Crystal  Symmetry  Case  Functional  Remark  Result  experimental value
WIr2Cu  I4/mmm  -  HISS  -  softest optical mode frequency at q = 0 (negative if unstable) 132.9 cm⁻¹  -
hexagonal rhodium aluminum germanide (RhAl6Ge2)  P-62m, hexagonal  -  PBEsol  -  atomic volume 16 Å³/atom  -
monoclinic AlGa2PAs2  Cm, monoclinic  -  PBEsol  doubtful  static dielectric constant κ 13  -
CoAuIn3  P3m1  -  MACE-MPA-0 (machine-learned potential)  -  atomic volume 20 Å³/atom  -
rhombohedral Cd7Se3Te4  R3m, rhombohedral  -  r2SCAN  -  atomic volume 32 Å³/atom  -
monoclinic Cd2Pb2SeTe3  Pm, monoclinic  -  r2SCAN+rVV10  doubtful  electron effective mass 0.24 m_e  -
trigonal zirconium tin platinum sulfide (ZrSnPtS6)  P3m1, trigonal  +0.75% [11-20]/[1-100] shear strain  r2SCAN+D3(BJ)  without LO-TO splitting  highest optical phonon frequency at Γ 368 cm⁻¹  -
monoclinic TiHfZnMgN4  P2/m, monoclinic  (001) biaxial strain, ε = -1.2%  MACE-MPA-0+D3(BJ) (machine-learned potential)  -  energy difference ΔE with respect to the unstrained lattice 4.556 meV per atom; average in-plane stress (σxx + σyy)/2 (tensile > 0) -6.071 GPa  -
In3GaP2Sb2  Cm  at 3 GPa  HSEsol  -  calculated band gap 0.4 eV  -
orthorhombic intermetallic V3Ir5  Amm2, orthorhombic  -  HSE06  without LO-TO splitting  highest optical phonon frequency at Γ 286 cm⁻¹  -
beta-Ga2O3  C2/m, monoclinic  +3% biaxial (010) strain at constant perpendicular cell length  r2SCAN  without LO-TO splitting  highest optical phonon frequency at Γ 699 cm⁻¹  unstrained Ga2O3 (β, C2/m): highest zone-centre phonon = 772 cm⁻¹ (298 K, Ag(10), highest Raman-active mode)
rhombohedral Mg2Ge3S3Se2  R-3m, rhombohedral  -  HSE06  -  enthalpy of formation -0.6 eV/atom  -
rhombohedral PtCoGe2Si2  R-3m, rhombohedral  using the CoNiGe2Si2 cell parameters  r2SCAN  -  basal-plane ρe-ph at 300 K 11.43 uOhm cm; ρph(300 K) along c 16.75 uOhm cm; electron-phonon coupling constant λ 0.298; electron MFP at 300 K 13.99 nm  -
monoclinic intermetallic ScMo5  C2/m, monoclinic  under 6 GPa pressure  r2SCAN  -  N(E) within ~0.2 eV of EF 0.634 states/eV per atom  -
rhombohedral intermetallic Ba2Ni2In  R-3m, rhombohedral  -  PET-OMat-S (machine-learned potential)  -  atomic volume 34 Å³/atom  -
NbNi  P4/nmm  -  r2SCAN  without LO-TO splitting  highest optical phonon frequency at Γ 252 cm⁻¹  -
orthorhombic intermetallic ScZr4Mg  Cmmm, orthorhombic  -  r2SCAN  -  N(E) within ~0.2 eV of EF 1.171 states/eV per atom  -
monoclinic SnAu4SiS6  Cm, monoclinic  -  HISS  doubtful: it relaxed to a cell whose proportions differ from the given one's by over 8%  atomic volume 28 Å³/atom  -
cubic intermetallic MgYCo4  F-43m, cubic  -  r2SCAN+rVV10  -  net magnetization 0.9 μB/atom  -
chalcopyrite TlAgSe2  -  -  PET-OMAD-S (machine-learned potential)  -  bulk modulus 48 GPa  -
orthorhombic intermetallic MgZr3  Fmmm, orthorhombic  -  MACE-MPA-0 (machine-learned potential)  -  atomic volume 22 Å³/atom  -
BeCu2Cl4  I-42m  -  BEEF-vdW  -  electron effective mass 0.39 m_e  -
monoclinic SrC2N2Se2  C2/c, monoclinic  -  PET-OMat-S (machine-learned potential)  without LO-TO splitting  highest optical phonon frequency at Γ 2069 cm⁻¹  -
MgYZnGe2  P3m1  -  MACE-MPA-0 (machine-learned potential)  -  C44 32.62 GPa; Poisson's ratio (Voigt–Reuss–Hill average) 0.279; aggregate compressional wave velocity VP 4.881 km/s; transverse elastic wave velocity in the polycrystal 2.702 km/s; elastic Debye temperature θD 319.1 K  -
tetragonal intermetallic Ti2Co  I4/mcm, tetragonal  -  TPSS  -  calculated band gap 0.0 eV  Ti2Co (Fd-3m): band gap = 0 eV (a metal, no gap)
delafossite AlAgO2  R-3m, rhombohedral  (0001) biaxial strain, ε = +1%  LDA  -  energy difference ΔE with respect to the unstrained lattice 2.204 meV per atom; average in-plane stress (σxx + σyy)/2 (tensile > 0) 3.764 GPa  -
tetragonal intermetallic Ba2ZnCu  P4/mmm, tetragonal  -  HSE06  -  N(E) within ~0.2 eV of EF 0.954 states/eV per atom  -
LiAuH2  R-3m  -3% uniaxial strain along [11-20], other dimensions held  MACE-MPA-0 (machine-learned potential)  -  softest optical mode frequency at q = 0 (negative if unstable) 224.1 cm⁻¹  -
orthorhombic rubidium sodium silver oxide (RbNa2AgO2)  Pnnm, orthorhombic  -  PBEsol  -  ⟨ε∞⟩ 3.706; long-wavelength refractive index n∞ averaged over polarisation directions 1.925  -
CsMg4PAs2  P4/mmm  +2% biaxial strain in the (100) plane, other dimensions held  PBEsol  -  softest optical mode frequency at q = 0 (negative if unstable) 32.71 cm⁻¹  -
CdZn3STe3  R3m  -  LDA  -  elastic Debye temperature θD 228.8 K  -
tetragonal Al2GaBN4  I-42m, tetragonal  (001) biaxial strain, ε = -3%  PET-OMAD-S (machine-learned potential)  -  atomic volume 9 Å³/atom  -